{"compound": "La2YTaO7", "space_group": "Cmmm", "method": "HSE06@PBE", "calculated band gap [eV]": 5.0}
{"compound": "trigonal ordered AlAs0.5Sb0.5", "space_group": "P3m1, no. 156", "method": "DFT (PBEsol)", "cell volume per atom [Å^3/atom]": 26}
{"compound": "Se", "space_group": "C2/m", "system": "at 4.5 GPa", "method": "DFT-LDA", "mean carrier speed at the Fermi energy [10⁵ m/s]": 6.482}
{"compound": "trigonal HfSe6WZr", "space_group": "P3m1, no. 156", "method": "rSCAN", "density of states N(E) averaged over approximately EF ± 0.2 eV [states/eV per atom]": 0.221}